Formula; Space group; Case; Functional; EA [eV]
AlGeNa3Se(010) surface; Ima2; film thickness 6.9 Å; HSE06@PBE; 1.9
O4TiV(100) surface; Pmn2_1; film thickness 5.8 Å; r²SCAN; 4.7
SnGeBi4Te8; C2/m; sheet, 2 layers; rev-vdW-DF2; 4.5
ordered Mo0.5W0.5Te2; C2/m; freestanding sheet, number of layers: 4; r2SCAN+rVV10; 3.9
ordered MgS0.5Se0.5(110) surface; P4/mmm; film thickness 8.0 Å; DFT-LDA; 3.5
Pb6S5Se(10-10) surface; P-3m1; film thickness 10.9 Å; HSE; 3.9
ordered In0.5Sc0.5N(11-20) surface; P3m1; film thickness 5.3 Å; AM05; 3.2
OZn; -; thin film exposing the (110) face, thickness of about 10 Å, with substitution of the outermost Zn by Cd; GGA-PBE; 4.9